Computed values

Task: estimate the DFT-HSE06 result for CsSnCl2Br (Cm).
Answer: bulk modulus B_0 6 GPa

Q: What does DFT-r2SCAN give for MoNiAl2 (Fm-3m)?
A: The mean atomic volume is 13 Å³/atom.